Computed values

Compound	Symmetry	System	Method	Remark	Result
monoclinic ordered Hf0.6Ti0.4C	C2/m	niobium-on-titanium substitution (Nb_Ti), 1 out of 6	r²SCAN	-	N(E) within ~0.4 eV of EF 0.148 states/eV per atom
monoclinic NbW2S3Te3	Cm	selenium-on-sulfur substitution (Se_S) (site 2 of 3), 1 out of 9	HSE06	-	N(E) within ~0.4 eV of EF 0.249 states/eV per atom
orthorhombic Pt2Pd4B	Fddd	iron-on-palladium substitution (Fe_Pd), 1 out of 16	PBEsol	-	N(E) within ~0.4 eV of EF 0.867 states/eV per atom; spin polarization P close to the Fermi level -11.12 %; total spin magnetic moment of the cell 4.351 μ_B; maximum site-projected spin moment 3.127 μ_B
monoclinic GaIn3N3As	Pm	-	MS1	-	N(E) within ~0.4 eV of EF 0.088 states/eV per atom
Mn6Al11Tl	P-1	far pair	r²SCAN	not the ground state	N(E) within ~0.4 eV of EF 0.471 states/eV per atom; spin polarization P close to the Fermi level -27.60 %; total spin magnetic moment of the cell 30.25 μ_B; maximum site-projected spin moment 3.001 μ_B; E(pair) − E(isolated defects) -0.079 eV
cubic PdCuZn2	Fm-3m	-	r²SCAN+rVV10+SOC	-	N(E) within ~0.4 eV of EF 0.299 states/eV per atom
trigonal Ti8Si2C3N3	P-3m1	tin-on-silicon substitution (Sn_Si), 25% Sn doping	OFR2	-	N(E) within ~0.4 eV of EF 0.340 states/eV per atom
monoclinic Pt8ZrSn7	C2/m	pair in the close arrangement	PBEsol	-	N(E) within ~0.4 eV of EF 0.369 states/eV per atom